First-principles data

| formula | symmetry | theory | average distance between Bi and its 6 nearest neighbours [Å] |
|---|---|---|---|
| Bi2Sb2SeTe5 | Imm2 | r2SCAN meta-GGA | 3.155 |